First-principles data

We ran MVS on Hf4MoS8Te2 (P3m1) and found that its calculated energy band gap is 0.0 eV.
When ordered PbMgS0.5Se1.5 (No. 99) (+1.5% biaxial strain in the (110) plane) is calculated with DFT (PBEsol) (remark: doubtful), the m_e* is 0.27 m₀.
When Fe2Co2Ni5 (C2/m) is calculated with MACE-MPA-0 (machine-learned potential), the ΔH_f is 0.0 eV/atom.
When ReHf2S3Se3 (No. 8) is calculated with SOGGA, the calculated energy band gap is 0.0 eV.
When MgAs4S8 (No. 2) is calculated with HSE06+D3(BJ), the calculated energy band gap is 0.0 eV.
We ran DFT (PBEsol) on Mn2ScB6 (No. 71) (no spin) and found that its calculated energy band gap is 0.0 eV.
When Cu9In2Ge (P4/mmm) (-1% biaxial strain in the (110) plane) is calculated with DFT (r2SCAN), the cell volume per atom is 13 Å³ per atom.
When Al2IrCoBe8 (No. 115) (at 6 GPa) is calculated with TASK, the photon energy at which the absorption coefficient reaches 10 μm⁻¹ is 1.214 eV, the R(589 nm) is 44.75 %, the index of refraction n for 589 nm light is 4.553, the extinction coefficient k at 589 nm is 1.458, the index of refraction n for 193 nm light is 2.279 and the extinction coefficient k at 193 nm is 2.540.